clean Ge(111)-2×2 with adatoms, reaction SiH3Cl(g) → SiH3* + Cl* (dissociative adsorption; SiH3 goes to the Ge rest atom and Cl to the Ge adatom) at an adatom and the nearest rest atom (bare Ge and bare Ge), 1.66 nm² cell; r²SCAN+rVV10; d(Si–Ge) at the TS (bond formed): 2.65 Å; d(Cl–Ge) at the TS (bond formed): 2.63 Å; TS bond length of the Si–Cl bond that is cleaved: 2.37 Å; lower bound on ν_imag at the transition state: 133 cm-1